SrCu (P63/mmc), Zn substitutional on Cu (ZnCu) (site 2 of 2), 1 in 16 by r2SCAN+rVV10 -> substitution energy -0.25 eV
Zr6SiSb2(10-10) (P-62m), 19.5 Å film by r2SCAN+SOC (remark: doubtful: it includes the strain energy of another functional's geometry) -> surface energy 1.53 J/m²
WNi3Zn2(110) (P4/mmm), 7.5 Å film by HSE12s -> density of states within about 0.2 eV of the Fermi level 0.418 states/eV per atom
InSn3Se4(110) (P4/mmm), 5.9 Å film by DFT (PBEsol) (remark: doubtful) -> work function 4.16 eV
rhombohedral double perovskite Ba2BiTaO6, La substitutional on Ba (LaBa), 1 in 8 by DFT (r2SCAN) -> lattice constant a 6.148 Å, lattice constant c 14.54 Å, mean distance from the doped site to its 3 nearest neighbours 2.426 Å, change in volume per atom 0.583 %
Rh3Zn (R-3m), Au substituting for Zn (site 2 of 2), 1 in 9 by DFT (r2SCAN) -> substitution energy 1.42 eV
3R-MoS2 (R3m), Se substituting for Mo, 1 in 12 by vdW-DF2 (remark: doubtful: it includes the strain energy of another functional's geometry) -> substitution energy 5.59 eV
Sc3TaNb2C6(010) (C2/m), 14.3 Å film by rev-vdW-DF2 (remark: doubtful: it includes the strain energy of another functional's geometry) -> surface energy 3.27 J/m²
La8SbP3Te4 (R-3m), neutral vacancy on the Te sublattice (VTe) (site 2 of 2), 32-atom cell by DFT (r2SCAN) -> density of states within about 0.4 eV of the Fermi level 0.517 states/eV per atom
Sr2HgP2 (Cmc21), Sb substituting for P (8-fold site), 1 in 12 by PBEsol+D3 -> theoretical widest gap near the Fermi level 0.377 eV, theoretical gap between filled and empty levels 0.377 eV
Ta3V(110) (Fm-3m), 9.1 Å film by DFT (PBEsol) -> density of states within about 0.2 eV of the Fermi level 1.390 states/eV per atom
Al4PAs2Sb (I-42m), (100) surface, 11.5 Å film by hybrid DFT (HSE06) -> mean distance to the nearest neighbour 2.439 Å, distance between the film's outermost nuclei 9.508 Å, shortest distance between two atoms 2.379 Å